First-principles data

Within transition-state theory on rev-vdW-DF2//r2SCAN+rVV10, the reaction OMe* + RuO4 → RuO4(OMe)* (bound by one of its O in the place of that OMe) on OCH3-covered SiO2(101) in the α-cristobalite phase with an areal density of 4.9 OCH3/nm² (1.63 nm² cell, gas at 10 Pa) (remark: this method missed its lab check on sticking probabilities; the product can fall back, so it assumes a further step that takes 1 s; with estimated vibrations) is found to have a log10 of the net rate per site in s⁻¹ at 150 °C, ignoring competing reactions of -23.0, a log10 of the net rate per site in s⁻¹ at 250 °C, ignoring competing reactions of -21.2, a log10 of the net rate per site in s⁻¹ at 350 °C, ignoring competing reactions of -20.0 and a log10 of the net rate per site in s⁻¹ at 450 °C, ignoring competing reactions of -19.1.

Within transition-state theory on HSE06-D3(BJ)//r2SCAN+rVV10, the reaction HfCl4 → HfCl3* + Cl* at a full inhibitor layer of isopropanol (bound by iPrOH + OH* → C3H7O* + H2O; 5.0 per nm²) on a-HfO2 with a surface OH coverage of 6.7 per nm² (1.19 nm² cell, gas at 10 Pa) (remark: not checked against measurements; from a constrained structure, not a true saddle; includes a rearrangement of the surface; one patch of a glass that a learned potential made; other bonds change too; the product can fall back, so it assumes a further step that takes 1 s; with estimated vibrations) is found to have a log10 of the net rate per site in s⁻¹ at 150 °C, ignoring competing reactions of -10.4, a log10 of the net rate per site in s⁻¹ at 250 °C, ignoring competing reactions of -8.7 and a log10 of the net rate per site in s⁻¹ at 350 °C, ignoring competing reactions of -7.7.

Within transition-state theory on optB88-vdW//r2SCAN+rVV10, the reaction Hf(NMe2)4 → Hf(NMe2)3* + NMe2* (Hf(NMe2)4 = tetrakis(dimethylamido)hafnium) at a full inhibitor layer of butyltrihydroxysilane (bound by Si(nBu)(OH)3 → SiC4H11O3* + ½ H2; 5.1 per nm²), less one molecule per cell, on bare Ru(0001) (1.57 nm² cell, gas at 10 Pa) (remark: not checked against measurements; from a constrained structure, not a true saddle; the final products' energy is unknown; the reference layer relaxed to a lower form; with estimated vibrations) is found to have a log10 of the net rate per site in s⁻¹ at 150 °C, ignoring competing reactions of -47.4, a log10 of the net rate per site in s⁻¹ at 250 °C, ignoring competing reactions of -39.6 and a log10 of the net rate per site in s⁻¹ at 350 °C, ignoring competing reactions of -34.3.

The reaction Ru(tmm)(CO)3 → Ru(tmm)(CO)2* + CO (Ru(tmm)(CO)3 = tricarbonyl(trimethylenemethane)ruthenium) at a full inhibitor layer of 3-hexyne (bound by hexyne + H* → C6H11*; 3.1 per nm²), less one molecule per cell, on TiN(111) with θ(O) = 1 at the next N sites and θ(H) = 1/3 on top of the O (1.62 nm² cell, gas at 10 Pa) was studied in transition-state theory on rev-vdW-DF2//r2SCAN+rVV10 (remark: not checked against measurements; a spectator ligand has slipped on or left its metal; from a constrained structure, not a true saddle; the true top may be higher; with estimated vibrations), where its log10 of the net rate per site in s⁻¹ at 150 °C, ignoring competing reactions equals -33.5, its log10 of the net rate per site in s⁻¹ at 250 °C, ignoring competing reactions equals -27.2 and its log10 of the net rate per site in s⁻¹ at 350 °C, ignoring competing reactions equals -22.9.

Within transition-state theory on r2SCAN+rVV10, the reaction Rh(acac)3 → Rh(acac)2* + acac* (Rh(acac)3 = tris(acetylacetonato)rhodium) on bare Cu(111) (1.48 nm² cell, gas at 10 Pa) (remark: this method missed its lab check on sticking probabilities; a lower, reacted state exists; with estimated vibrations) is found to have a log10 of the net rate per site in s⁻¹ at 150 °C, ignoring competing reactions of 1.0, a log10 of the net rate per site in s⁻¹ at 250 °C, ignoring competing reactions of 0.2, a log10 of the net rate per site in s⁻¹ at 350 °C, ignoring competing reactions of -0.3 and a log10 of the net rate per site in s⁻¹ at 450 °C, ignoring competing reactions of -0.6.

The reaction MoO2Cl2 → MoO2Cl* + Cl* at a full inhibitor layer of (dimethylamino)trimethylsilane (bound by SiMe3(NMe2) → SiC3H9* + C2H6N*; 1.2 per nm²) on W(110), with half a layer of O in threefold hollows (2×1) (1.70 nm² cell, gas at 10 Pa) was studied in transition-state theory on rev-vdW-DF2//r2SCAN+rVV10 (remark: not checked against measurements; an unconfirmed saddle; the product can fall back, so it assumes a further step that takes 1 s; with estimated vibrations), where its log10 of the net rate per site in s⁻¹ at 250 °C, ignoring competing reactions equals 2.1, its log10 of the net rate per site in s⁻¹ at 400 °C, ignoring competing reactions equals -0.1 and its log10 of the net rate per site in s⁻¹ at 550 °C, ignoring competing reactions equals -2.6.